Relaxed structures from a DFT study of these cases:
- a single Mo adatom on bare InP(110)
- a 2-atom Mo cluster on bare InP(110)
- a 3-atom Mo cluster on bare InP(110)

They can include metastable forms and reference structures, such as a clean host or a free molecule. Learned potentials proposed many of the starting structures, and made any amorphous part.

A slab (In30MoP30, net moment 2 μB), relaxed in r2SCAN+rVV10 with the first 24 atoms held:
61
Lattice="12.4857 0 0 0 11.7716 0 0 0 27.3" pbc="T T F"
P 2.081 1.657 2.001
P 6.243 1.657 2.001
P 10.405 1.657 2.001
P 2.081 7.543 2.001
P 6.243 7.543 2.001
P 10.405 7.543 2.001
In 0 0.414 2.651
In 4.162 0.414 2.651
In 8.324 0.414 2.651
In 0 6.3 2.651
In 4.162 6.3 2.651
In 8.324 6.3 2.651
In 2.081 2.927 4.232
In 6.243 2.927 4.232
In 10.405 2.927 4.232
In 2.081 8.813 4.232
In 6.243 8.813 4.232
In 10.405 8.813 4.232
P 0 4.406 4.312
P 4.162 4.406 4.312
P 8.324 4.406 4.312
P 0 10.292 4.312
P 4.162 10.292 4.312
P 8.324 10.292 4.312
In 0.044 0.047 6.355
In 4.11 0.042 6.383
In 8.3 0.009 6.39
P 6.224 1.507 6.389
P 10.401 1.475 6.356
In 4.151 5.842 6.427
In 0.019 5.925 6.38
In 8.32 5.888 6.383
P 2.114 7.387 6.367
P 6.239 7.37 6.39
P 10.392 7.38 6.371
P 2.068 1.634 6.526
P 0.022 10.182 8.324
In 10.508 2.971 8.421
P 0.24 4.323 8.358
P 4.193 10.262 8.418
In 6.19 2.961 8.517
P 3.944 4.261 8.479
P 8.344 4.378 8.457
In 2.121 8.753 8.541
In 6.274 8.802 8.534
In 10.4 8.771 8.528
P 8.354 10.317 8.49
Mo 2.04 2.782 8.671
In 0.03 0.196 10.024
In 4.334 0.365 10.074
In 8.349 0.479 10.111
In 4.128 6.239 10.074
In 8.33 6.284 10.107
In 0.005 6.178 10.25
P 2.108 1.454 10.662
P 10.563 1.633 10.664
P 6.221 7.478 10.73
P 10.406 7.522 10.742
P 6.306 1.73 10.793
P 2.089 7.524 10.763
In 0.203 3.452 11.265

A slab (In30MoP30), relaxed in PBEsol with the first 24 atoms held:
61
Lattice="12.4857 0 0 0 11.7716 0 0 0 27.3" pbc="T T F"
P 2.081 1.657 2.001
P 6.243 1.657 2.001
P 10.405 1.657 2.001
P 2.081 7.543 2.001
P 6.243 7.543 2.001
P 10.405 7.543 2.001
In 0 0.414 2.651
In 4.162 0.414 2.651
In 8.324 0.414 2.651
In 0 6.3 2.651
In 4.162 6.3 2.651
In 8.324 6.3 2.651
In 2.081 2.927 4.232
In 6.243 2.927 4.232
In 10.405 2.927 4.232
In 2.081 8.813 4.232
In 6.243 8.813 4.232
In 10.405 8.813 4.232
P 0 4.406 4.312
P 4.162 4.406 4.312
P 8.324 4.406 4.312
P 0 10.292 4.312
P 4.162 10.292 4.312
P 8.324 10.292 4.312
In 12.479 0.045 6.347
In 4.168 0.032 6.374
In 8.302 0.015 6.382
P 6.243 1.522 6.389
P 10.385 1.495 6.36
In 0.016 5.926 6.379
In 4.145 5.852 6.427
In 8.313 5.893 6.378
P 2.108 7.395 6.362
P 6.233 7.377 6.39
P 10.392 7.38 6.368
P 2.083 1.575 6.462
P 0.01 10.193 8.321
Mo 2.061 2.873 8.429
In 10.485 3.009 8.422
P 0.237 4.292 8.37
P 4.199 10.28 8.426
In 6.187 2.994 8.509
P 3.925 4.258 8.494
P 8.33 4.395 8.451
In 2.121 8.777 8.52
In 6.277 8.813 8.532
In 10.392 8.78 8.516
P 8.354 10.326 8.475
In 0.002 0.288 9.95
In 4.148 6.273 10.033
In 4.373 0.41 10.071
In 8.373 0.496 10.084
In 8.328 6.312 10.079
In 0.014 6.227 10.183
P 2.112 1.613 10.402
P 10.545 1.701 10.677
P 2.099 7.543 10.738
P 6.232 7.508 10.732
P 10.408 7.536 10.729
P 6.347 1.762 10.785
In 0.276 3.486 11.275

A slab (In30MoP30), relaxed in rev-vdW-DF2 with the first 24 atoms held:
61
Lattice="12.4857 0 0 0 11.7716 0 0 0 27.3" pbc="T T F"
P 2.081 1.657 2.001
P 6.243 1.657 2.001
P 10.405 1.657 2.001
P 2.081 7.543 2.001
P 6.243 7.543 2.001
P 10.405 7.543 2.001
In 0 0.414 2.651
In 4.162 0.414 2.651
In 8.324 0.414 2.651
In 0 6.3 2.651
In 4.162 6.3 2.651
In 8.324 6.3 2.651
In 2.081 2.927 4.232
In 6.243 2.927 4.232
In 10.405 2.927 4.232
In 2.081 8.813 4.232
In 6.243 8.813 4.232
In 10.405 8.813 4.232
P 0 4.406 4.312
P 4.162 4.406 4.312
P 8.324 4.406 4.312
P 0 10.292 4.312
P 4.162 10.292 4.312
P 8.324 10.292 4.312
In 0.016 0.048 6.381
In 4.158 0.026 6.414
In 8.305 0.002 6.422
P 6.245 1.527 6.423
P 10.387 1.501 6.398
In 0.021 5.888 6.43
In 8.31 5.874 6.423
P 2.105 7.392 6.399
P 6.233 7.386 6.431
P 10.395 7.373 6.402
P 2.093 1.606 6.5
In 4.151 5.84 6.461
P 0.005 10.191 8.371
Mo 2.062 2.916 8.489
In 10.453 2.953 8.531
P 0.19 4.28 8.489
P 8.317 4.401 8.541
P 4.185 10.297 8.501
P 8.346 10.327 8.542
In 6.192 2.938 8.602
P 3.953 4.282 8.575
In 2.12 8.758 8.59
In 6.263 8.802 8.61
In 10.385 8.759 8.578
In 12.467 0.239 10.085
In 4.156 6.257 10.212
In 8.324 6.303 10.231
In 4.308 0.365 10.269
In 8.339 0.434 10.263
In 0.008 6.22 10.338
P 2.067 1.657 10.483
P 10.514 1.679 10.826
P 6.317 1.76 10.932
P 2.096 7.577 10.868
P 6.236 7.556 10.877
P 10.405 7.581 10.857
In 0.289 3.472 11.621

A slab (In30Mo2P30, net moment 2 μB), relaxed in r2SCAN+rVV10 with the first 24 atoms held:
62
Lattice="12.4857 0 0 0 11.7716 0 0 0 27.3" pbc="T T F"
P 2.081 1.657 2.001
P 6.243 1.657 2.001
P 10.405 1.657 2.001
P 2.081 7.543 2.001
P 6.243 7.543 2.001
P 10.405 7.543 2.001
In 0 0.414 2.651
In 4.162 0.414 2.651
In 8.324 0.414 2.651
In 0 6.3 2.651
In 4.162 6.3 2.651
In 8.324 6.3 2.651
In 2.081 2.927 4.232
In 6.243 2.927 4.232
In 10.405 2.927 4.232
In 2.081 8.813 4.232
In 6.243 8.813 4.232
In 10.405 8.813 4.232
P 0 4.406 4.312
P 4.162 4.406 4.312
P 8.324 4.406 4.312
P 0 10.292 4.312
P 4.162 10.292 4.312
P 8.324 10.292 4.312
In 0.035 0.056 6.371
In 4.131 0.054 6.369
P 6.267 1.481 6.361
P 10.388 1.49 6.364
In 4.242 5.888 6.397
In 8.324 5.888 6.388
In 12.412 5.886 6.4
P 2.084 7.42 6.39
P 6.267 7.4 6.4
P 10.386 7.394 6.397
In 8.329 11.734 6.415
P 2.084 1.611 6.49
Mo 2.087 5.459 8.152
P 4.223 10.334 8.446
P 12.425 10.333 8.447
In 6.28 2.899 8.494
In 10.369 2.913 8.491
P 8.321 4.456 8.49
In 2.082 8.985 8.463
P 8.327 10.243 8.495
P 0.249 4.038 8.605
P 3.923 4.045 8.614
In 6.221 8.757 8.588
In 10.429 8.753 8.584
Mo 2.088 2.622 8.742
In 4.298 0.493 10.043
In 12.358 0.503 10.033
P 2.082 6.971 9.991
In 8.33 0.394 10.117
In 8.322 6.336 10.201
In 12.272 5.773 10.648
In 4.379 5.783 10.66
P 2.086 1.412 10.816
P 6.32 1.726 10.786
P 10.335 1.737 10.78
P 6.225 7.523 10.809
P 10.427 7.511 10.801
In 2.084 4.15 11.493

A slab (In30Mo2P30, net moment 2 μB), relaxed in PBEsol with the first 24 atoms held:
62
Lattice="12.4857 0 0 0 11.7716 0 0 0 27.3" pbc="T T F"
P 2.081 1.657 2.001
P 6.243 1.657 2.001
P 10.405 1.657 2.001
P 2.081 7.543 2.001
P 6.243 7.543 2.001
P 10.405 7.543 2.001
In 0 0.414 2.651
In 4.162 0.414 2.651
In 8.324 0.414 2.651
In 0 6.3 2.651
In 4.162 6.3 2.651
In 8.324 6.3 2.651
In 2.081 2.927 4.232
In 6.243 2.927 4.232
In 10.405 2.927 4.232
In 2.081 8.813 4.232
In 6.243 8.813 4.232
In 10.405 8.813 4.232
P 0 4.406 4.312
P 4.162 4.406 4.312
P 8.324 4.406 4.312
P 0 10.292 4.312
P 4.162 10.292 4.312
P 8.324 10.292 4.312
In 0.036 0.068 6.356
In 4.126 0.069 6.356
P 6.261 1.496 6.354
P 10.387 1.496 6.354
In 4.258 5.88 6.391
In 8.324 5.914 6.367
In 12.39 5.88 6.391
P 2.081 7.396 6.401
P 6.263 7.414 6.397
P 10.384 7.414 6.396
In 8.324 11.752 6.403
P 2.081 1.625 6.495
Mo 2.081 5.487 8.125
P 4.223 10.355 8.433
P 12.424 10.355 8.433
In 6.288 2.936 8.465
In 10.36 2.937 8.465
P 8.324 4.488 8.464
In 2.081 9.004 8.452
P 8.324 10.267 8.483
P 0.253 4.066 8.579
P 3.909 4.066 8.579
In 6.223 8.785 8.574
In 10.425 8.785 8.574
Mo 2.081 2.642 8.723
In 4.283 0.585 9.946
In 12.365 0.586 9.946
P 2.081 6.957 9.956
In 8.324 0.446 10.072
In 8.324 6.374 10.156
In 4.409 5.798 10.6
In 12.238 5.797 10.6
P 2.081 1.467 10.798
P 6.314 1.775 10.75
P 10.334 1.775 10.75
P 10.415 7.55 10.793
P 6.232 7.55 10.793
In 2.081 4.21 11.366

A slab (In30Mo2P30, net moment 2 μB), relaxed in rev-vdW-DF2 with the first 24 atoms held:
62
Lattice="12.4857 0 0 0 11.7716 0 0 0 27.3" pbc="T T F"
P 2.081 1.657 2.001
P 6.243 1.657 2.001
P 10.405 1.657 2.001
P 2.081 7.543 2.001
P 6.243 7.543 2.001
P 10.405 7.543 2.001
In 0 0.414 2.651
In 4.162 0.414 2.651
In 8.324 0.414 2.651
In 0 6.3 2.651
In 4.162 6.3 2.651
In 8.324 6.3 2.651
In 2.081 2.927 4.232
In 6.243 2.927 4.232
In 10.405 2.927 4.232
In 2.081 8.813 4.232
In 6.243 8.813 4.232
In 10.405 8.813 4.232
P 0 4.406 4.312
P 4.162 4.406 4.312
P 8.324 4.406 4.312
P 0 10.292 4.312
P 4.162 10.292 4.312
P 8.324 10.292 4.312
In 0.037 0.066 6.392
In 4.125 0.066 6.392
P 6.266 1.504 6.391
P 10.382 1.504 6.391
In 4.24 5.861 6.437
In 8.323 5.889 6.412
In 12.408 5.861 6.437
P 2.081 7.414 6.438
P 6.258 7.404 6.426
P 10.389 7.403 6.425
In 8.324 11.734 6.441
P 2.081 1.643 6.549
Mo 2.081 5.479 8.229
In 2.081 8.99 8.532
P 4.235 10.34 8.478
P 8.324 10.255 8.54
P 12.412 10.341 8.479
In 6.298 2.904 8.553
In 10.349 2.906 8.552
P 8.323 4.497 8.556
In 6.226 8.744 8.64
In 10.422 8.743 8.639
P 0.244 4.045 8.667
P 3.918 4.046 8.668
Mo 2.082 2.63 8.817
In 4.308 0.505 10.096
In 12.339 0.507 10.095
P 2.08 6.956 10.076
In 8.324 0.389 10.217
In 8.323 6.372 10.315
In 4.42 5.767 10.764
In 12.226 5.765 10.762
P 2.081 1.409 10.892
P 6.32 1.768 10.887
P 10.328 1.77 10.886
P 6.222 7.588 10.923
P 10.425 7.587 10.922
In 2.08 4.143 11.597

A slab (In30Mo3P30, net moment 4 μB), relaxed in r2SCAN+rVV10 with the first 24 atoms held:
63
Lattice="12.4857 0 0 0 11.7716 0 0 0 27.3" pbc="T T F"
P 2.081 1.657 2.001
P 6.243 1.657 2.001
P 10.405 1.657 2.001
P 2.081 7.543 2.001
P 6.243 7.543 2.001
P 10.405 7.543 2.001
In 0 0.414 2.651
In 4.162 0.414 2.651
In 8.324 0.414 2.651
In 0 6.3 2.651
In 4.162 6.3 2.651
In 8.324 6.3 2.651
In 2.081 2.927 4.232
In 6.243 2.927 4.232
In 10.405 2.927 4.232
In 2.081 8.813 4.232
In 6.243 8.813 4.232
In 10.405 8.813 4.232
P 0 4.406 4.312
P 4.162 4.406 4.312
P 8.324 4.406 4.312
P 0 10.292 4.312
P 4.162 10.292 4.312
P 8.324 10.292 4.312
In 0.037 0.049 6.388
P 6.243 1.475 6.378
P 10.392 1.482 6.37
P 2.114 1.551 6.436
In 4.205 5.91 6.37
In 8.306 5.906 6.386
In 12.438 5.914 6.365
P 6.24 7.417 6.414
P 10.386 7.393 6.368
In 4.137 11.738 6.43
In 8.317 11.736 6.426
P 2.055 7.538 6.498
Mo 2.092 5.728 8.236
P 0.262 4.171 8.403
P 0.158 10.265 8.427
Mo 2.104 2.752 8.539
In 10.431 2.922 8.487
In 6.261 2.968 8.471
P 3.926 4.195 8.497
P 8.361 4.476 8.484
Mo 2.029 8.794 8.461
In 10.501 8.805 8.498
P 3.978 10.213 8.526
P 8.32 10.246 8.522
In 6.142 8.796 8.604
In 4.242 0.504 9.983
In 8.312 0.462 10.092
P 2.095 7.169 10.129
In 8.354 6.38 10.175
In 12.284 0.242 10.415
P 2.038 1.563 10.593
In 12.35 5.618 10.624
In 4.377 5.806 10.632
P 6.264 1.753 10.734
P 10.579 7.468 10.704
P 10.327 1.791 10.762
P 6.241 7.524 10.831
In 0.471 9.238 11.233
In 2.18 4.126 11.518

A slab (In30Mo3P30, net moment 2 μB), relaxed in PBEsol with the first 24 atoms held:
63
Lattice="12.4857 0 0 0 11.7716 0 0 0 27.3" pbc="T T F"
P 2.081 1.657 2.001
P 6.243 1.657 2.001
P 10.405 1.657 2.001
P 2.081 7.543 2.001
P 6.243 7.543 2.001
P 10.405 7.543 2.001
In 0 0.414 2.651
In 4.162 0.414 2.651
In 8.324 0.414 2.651
In 0 6.3 2.651
In 4.162 6.3 2.651
In 8.324 6.3 2.651
In 2.081 2.927 4.232
In 6.243 2.927 4.232
In 10.405 2.927 4.232
In 2.081 8.813 4.232
In 6.243 8.813 4.232
In 10.405 8.813 4.232
P 0 4.406 4.312
P 4.162 4.406 4.312
P 8.324 4.406 4.312
P 0 10.292 4.312
P 4.162 10.292 4.312
P 8.324 10.292 4.312
In 0.065 0.104 6.347
In 4.08 0.033 6.383
In 8.312 0.001 6.39
P 6.228 1.491 6.368
P 10.395 1.498 6.36
In 4.239 5.858 6.416
In 8.311 5.907 6.379
In 12.421 5.882 6.367
P 6.243 7.405 6.387
P 10.391 7.384 6.363
P 2.096 1.666 6.512
P 2.012 7.496 6.492
Mo 2.119 5.66 8.209
P 0.23 10.189 8.289
P 0.264 4.15 8.425
In 10.494 8.849 8.449
P 3.958 10.171 8.432
P 8.317 10.258 8.446
In 10.413 2.935 8.476
In 6.27 2.994 8.451
P 8.362 4.508 8.501
Mo 2.082 8.73 8.451
In 6.153 8.814 8.536
P 3.883 4.124 8.602
Mo 2.054 2.689 8.739
In 4.209 0.562 9.774
In 8.3 0.451 10.02
In 12.341 0.275 10.111
In 8.369 6.48 10.117
P 2.167 7.076 10.087
In 12.256 5.685 10.618
In 4.539 5.796 10.64
P 2.045 1.472 10.75
P 6.239 1.705 10.675
P 10.353 1.7 10.7
P 10.552 7.614 10.696
P 6.279 7.634 10.793
In 0.443 9.206 11.086
In 2.196 4.23 11.355

A slab (In30Mo3P30, net moment 2 μB), relaxed in rev-vdW-DF2 with the first 24 atoms held:
63
Lattice="12.4857 0 0 0 11.7716 0 0 0 27.3" pbc="T T F"
P 2.081 1.657 2.001
P 6.243 1.657 2.001
P 10.405 1.657 2.001
P 2.081 7.543 2.001
P 6.243 7.543 2.001
P 10.405 7.543 2.001
In 0 0.414 2.651
In 4.162 0.414 2.651
In 8.324 0.414 2.651
In 0 6.3 2.651
In 4.162 6.3 2.651
In 8.324 6.3 2.651
In 2.081 2.927 4.232
In 6.243 2.927 4.232
In 10.405 2.927 4.232
In 2.081 8.813 4.232
In 6.243 8.813 4.232
In 10.405 8.813 4.232
P 0 4.406 4.312
P 4.162 4.406 4.312
P 8.324 4.406 4.312
P 0 10.292 4.312
P 4.162 10.292 4.312
P 8.324 10.292 4.312
In 0.071 0.059 6.417
P 6.239 1.505 6.41
P 10.406 1.495 6.393
In 4.201 5.875 6.428
In 8.307 5.896 6.416
In 12.444 5.896 6.389
P 6.237 7.408 6.418
P 10.39 7.393 6.4
In 4.111 11.77 6.438
In 8.319 11.756 6.435
P 2.11 1.633 6.529
P 2.039 7.546 6.551
Mo 2.098 5.681 8.288
P 0.213 10.197 8.426
In 10.388 2.919 8.535
In 6.282 2.984 8.535
P 0.261 4.127 8.477
In 10.503 8.811 8.547
P 3.97 10.141 8.495
P 8.328 10.27 8.527
P 3.894 4.15 8.648
P 8.355 4.54 8.582
Mo 2.055 8.729 8.567
In 6.174 8.781 8.611
Mo 2.074 2.708 8.737
In 4.255 0.453 9.934
In 8.289 0.441 10.177
P 2.163 7.047 10.187
In 8.373 6.476 10.304
In 12.215 0.193 10.412
P 2.02 1.436 10.703
P 6.223 1.739 10.82
P 10.303 1.809 10.842
In 12.173 5.553 10.8
In 4.585 5.731 10.835
P 10.569 7.623 10.829
P 6.273 7.677 10.924
In 0.542 9.219 11.343
In 2.193 4.144 11.605
